Calculated properties

Q: What does PBEsol give for WAl<sub>8</sub> [I4/mmm] (+2% biaxial strain parallel to (001))?
A: The volume is 16 Å³ per atom.